DFT (PBE) run on Pb2Al2La [P-3m1], (10-11) facet, 10.9 Å film finished: work function = 3.7 eV
DFT (PBEsol) run on W2MoSi6 [C222], (001) surface, 19.9 Å film finished: work function = 4.3 eV
DFT (PBEsol) run on TiHf4N5 [I4/mmm], (110) facet, 8.9 Å film finished: work function = 2.2 eV
DFT (PBEsol) run on GeSiC2 [R3m], (11-20) facet, 7.9 Å film finished: work function = 4.7 eV
DFT (PBEsol) run on Si2CGe [P3m1], (11-20) facet, 8.6 Å film finished: work function = 4.5 eV
MS2 run on Ru2GeSi [P21], (001) surface, 9.5 Å film finished: work function = 4.6 eV
PBE+D3(BJ) run on 6R-CaSi2 [R-3m], (11-20) facet, 9.7 Å film finished: work function = 3.6 eV
PBEsol+D3(BJ) run on Cu2SrSb2 [P4/nmm], (100) facet, 9.1 Å film finished: work function = 4.1 eV
DFT (PBEsol) run on As, Te substituting for As in a sheet, under +2% of biaxial strain in its plane, 1 in 32 (remark: doubtful) finished: work function = 4.0 eV
DFT (PBE) run on NbTaP2 [Imm2], (100) facet, 8.3 Å film finished: work function = 4.6 eV
DFT (PBEsol) run on PtIr3 [P63/mmc], (0001) facet, 4.5 Å film finished: work function = 5.6 eV
DFT (r2SCAN) run on AuHf2, (001) surface slab, about 12 Å thick finished: work function = 4.1 eV